First-principles data

| compound | space group | case | functional | remark | result |
|---|---|---|---|---|---|
| intermetallic LiYTa | P63/mmc, #194 | cell parameters taken from LiScTa | DFT-r2SCAN | - | density of states within about 0.2 eV of the Fermi level 1.007 states/eV per atom |
| CoPSe3 | R-3 | - | r2SCAN+rVV10 | - | density of states within about 0.2 eV of the Fermi level 0.361 states/eV per atom |
| tantalum nitride (TaN) | P63/mmc, #194 | - | DFT-r2SCAN | - | density of states within about 0.2 eV of the Fermi level 0.219 states/eV per atom; mean Fermi velocity 5.650 10⁵ m/s |
| Ti4Si3Ge | P2/m, #10 | -1% biaxial strain parallel to (100) | DFT-r2SCAN | - | density of states within about 0.2 eV of the Fermi level 0.509 states/eV per atom; energy relative to the unstrained cell 2.892 meV/atom; mean in-plane stress, positive in tension -2.854 GPa |
| tantalum niobium carbide (Ta4NbC5) | R-3m, #166 | - | DFT-r2SCAN | - | density of states within about 0.2 eV of the Fermi level 0.334 states/eV per atom |
| Hf2S2SeTe | P3m1, #156 | - | DFT (LDA) | - | density of states within about 0.2 eV of the Fermi level 0.226 states/eV per atom |
| lanthanum cerium hydride (LaCeH6) | R-3m, #166 | ε_biax = -3.6% in the (11-20) plane, all other strains zero | DFT-PBEsol | doubtful | density of states within about 0.2 eV of the Fermi level 0.882 states/eV per atom |
| α-Sn | Fd-3m, #227 | -0.75% biaxial strain parallel to (001) | r2SCAN+SOC | - | density of states within about 0.2 eV of the Fermi level 0.039 states/eV per atom |